{"formula": "InGaZnO4 (amorphous, low density, 4.75 g/cm³)", "case": "O atom (bonded to 2 In and 1 Ga at 1.82 to 2.16 Å), quenched structure 2, no defects", "xc": "r²SCAN", "remark": "such values missed their lab check; a learned potential made the glass", "¹⁷O C_Q [MHz]": 5.24, "ηQ": 0.66}
{"formula": "dehydrated surface of amorphous SiO2 bearing strained, exposed Si centers and 1.4 free OH groups per square nanometer", "case": "SiHCl3 adsorbed, lateral cell area: 1.45 nm²", "xc": "transition-state theory on rev-vdW-DF2//r²SCAN+rVV10", "remark": "not checked against measurements; one patch of a glass that a learned potential made; the slab has a lower form", "Arrhenius activation energy of molecular desorption at 250 °C [eV]": 0.40, "log10 of the rate coefficient for molecular desorption in s⁻¹ at 150 °C": 11.3, "log10 of the rate coefficient for molecular desorption in s⁻¹ at 250 °C": 12.2, "log10 of the rate coefficient for molecular desorption in s⁻¹ at 350 °C": 12.8}
{"formula": "Ru(0001) with 4.0 Cl per nm² on its terrace", "case": "etch step *RuO3 + *Cl → RuO3Cl(g) (the Ru is an adatom, and takes Cl from the terrace), 1.01 nm² cell", "xc": "RPBE//r²SCAN+rVV10", "remark": "not checked against measurements; a higher saddle may lie on the way; a lower path may exist; a structure isn't fully relaxed", "energy barrier [eV]": 0.90}